{"formula": "Ca4SmAsS4", "sg": "#87", "xc": "DFT (r2SCAN)", "density [g/cm³]": 3.56, "energy above competing phases [meV/atom]": 51}
{"formula": "TlAlS2", "sg": "C2/c", "xc": "r2SCAN+rVV10", "density [g/cm³]": 5.00, "energy above competing phases [meV/atom]": -54, "cohesive energy [eV/atom]": 4.11}
{"formula": "MgTcO4F", "sg": "#15", "xc": "r2SCAN+rVV10", "density [g/cm³]": 3.44, "energy above competing phases [meV/atom]": 41, "cohesive energy [eV/atom]": 5.18}
{"formula": "Cs4MgS3", "sg": "P-1", "xc": "r2SCAN+rVV10", "density [g/cm³]": 3.66, "energy above competing phases [meV/atom]": 59, "cohesive energy [eV/atom]": 3.16}
{"formula": "Pb5Hf4ZrO15", "sg": "#161", "xc": "r2SCANh", "density [g/cm³]": 9.66, "energy above competing phases [meV/atom]": 28}
{"formula": "ScTiN2", "sg": "#166", "xc": "DFT (r2SCAN)", "density [g/cm³]": 4.87, "energy above competing phases [meV/atom]": -1, "cohesive energy [eV/atom]": 6.64}
{"formula": "Rb2TlBaLa4Ta5O21", "sg": "#12", "xc": "DFT (PBEsol)", "density [g/cm³]": 6.77, "energy above competing phases [meV/atom]": 66}
{"formula": "Ta2WO8", "sg": "#65", "xc": "DFT (r2SCAN)", "density [g/cm³]": 8.62, "cohesive energy [eV/atom]": 7.03}
{"formula": "TlBa2Nb3O10", "sg": "#38", "xc": "DFT (r2SCAN)", "density [g/cm³]": 6.17, "cohesive energy [eV/atom]": 6.27}
{"formula": "Rb9Sc8O16", "sg": "#25", "xc": "r2SCAN+rVV10", "density [g/cm³]": 3.86, "energy above competing phases [meV/atom]": 71, "cohesive energy [eV/atom]": 5.48, "states at Fermi level [per eV per atom]": 0.14}
{"formula": "ZnBeTe2", "sg": "#33", "xc": "r2SCAN+rVV10", "density [g/cm³]": 5.46, "energy above competing phases [meV/atom]": 10, "cohesive energy [eV/atom]": 3.13}
{"formula": "ordered Ta0.5Nb0.5O2", "sg": "#12", "xc": "DFT (r2SCAN)", "density [g/cm³]": 6.90, "energy above competing phases [meV/atom]": 58, "cohesive energy [eV/atom]": 7.11}
{"formula": "Lu6Pt7Cu", "sg": "#148", "xc": "MS2", "density [g/cm³]": 15.59, "states at Fermi level [per eV per atom]": 0.46}
{"formula": "Cs3Zn3As2P", "sg": "#63", "xc": "DFT (r2SCAN)", "density [g/cm³]": 4.78, "energy above competing phases [meV/atom]": 2, "cohesive energy [eV/atom]": 2.28}
{"formula": "CsBaCaH3S", "sg": "#129", "xc": "DFT (r2SCAN)", "density [g/cm³]": 3.46, "energy above competing phases [meV/atom]": 16, "cohesive energy [eV/atom]": 3.16}
{"formula": "Rb2Ti(IO3)6", "sg": "#148", "xc": "DFT (r2SCAN)", "density [g/cm³]": 4.83, "energy above competing phases [meV/atom]": -39, "cohesive energy [eV/atom]": 3.31}
{"formula": "HfGeO3", "sg": "#148", "xc": "DFT (r2SCAN)", "density [g/cm³]": 6.09, "cohesive energy [eV/atom]": 6.35}
{"formula": "Fe2AlB2", "sg": "#55", "xc": "DFT (r2SCAN)", "density [g/cm³]": 5.99, "energy above competing phases [meV/atom]": -62, "cohesive energy [eV/atom]": 5.38, "states at Fermi level [per eV per atom]": 0.11}
{"formula": "Ba7Rh2Bi", "sg": "#36", "xc": "r2SCAN+rVV10", "density [g/cm³]": 5.57, "energy above competing phases [meV/atom]": 65, "cohesive energy [eV/atom]": 3.37, "states at Fermi level [per eV per atom]": 0.71}
{"formula": "Ga2Si2O7", "sg": "#14", "xc": "DFT (r2SCAN)", "density [g/cm³]": 4.24, "energy above competing phases [meV/atom]": 32, "cohesive energy [eV/atom]": 5.74}
{"formula": "LaBiO3", "sg": "C2/m", "xc": "r2SCAN+U", "density [g/cm³]": 7.29, "energy above competing phases [meV/atom]": 31}
{"formula": "Ta2Zn2N", "sg": "P-3m1", "xc": "DFT (r2SCAN)", "density [g/cm³]": 12.12, "energy above competing phases [meV/atom]": 191, "cohesive energy [eV/atom]": 5.19, "states at Fermi level [per eV per atom]": 0.36}
{"formula": "CsInW2O8", "sg": "#164", "xc": "DFT (r2SCAN)", "density [g/cm³]": 5.04, "energy above competing phases [meV/atom]": 25, "cohesive energy [eV/atom]": 5.74}
{"formula": "Pt14CuGe", "sg": "#2", "xc": "DFT (r2SCAN)", "density [g/cm³]": 19.78, "energy above competing phases [meV/atom]": 33, "cohesive energy [eV/atom]": 5.54, "states at Fermi level [per eV per atom]": 1.30}